We ran HSE06+D3(BJ)//r²SCAN+rVV10 on Cu/β-Si3N4(0001) (single adatom, clean surface) (unreacted with the surface) (remark: the same calculation in r2SCAN+rVV10 missed its lab check; the surface is metastable, as it has a lower form) and found that its binding energy against the free atom (positive if bound) is 3.21 eV.